Calculated properties

Hf5Ge3 (P63/mcm), Sc substituting for Hf (8-fold site), 1 in 20 | r2SCAN meta-GGA | substitutional energy -0.18 eV
Ti2ZnAl (P4/mmm) | HSE06 hybrid DFT | calculated Eg 0.00 eV